crystal & case & theory & remark & result \\
\hline
the aqueous cleavage of the Si-C bond of Si(OH)3-CH3 (a cluster model of a low-k organosilicate) by F⁻ & 1 further explicit water, etchant at 1 mol/L, associative path & r²SCAN-D4/SMD//B3LYP-D4 & this method missed its lab check; with so few waters the separated reactants lie too high, so the etchant seems too reactive & G$_{rel}$ of the reactant complex (RC) at 25 °C, with the infinitely separated reactants set to zero -18.6 kJ/mol; first transition-state free energy referenced to the reactants at infinite separation (silicon–fluorine bond formation, 25 °C) 13.2 kJ/mol; free energy of the adduct intermediate relative to the isolated reactants at 25 °C 7.3 kJ/mol; TS2 free energy relative to the reactants at infinite separation (Si-C breaking, transfer of 2 H, T = 25 °C) 111.6 kJ/mol; G(product complex) − G(separated reactants) at 25 °C -99.0 kJ/mol \\
single-layer CuLaP$_2$S$_6$ with the CuInP$_2$S$_6$ structure & downward-pointing dipole, relaxed from a polar starting structure & r²SCAN+rVV10 & not checked against measurements; another form is lower than the polar one & calculated bandgap energy 2.26 eV \\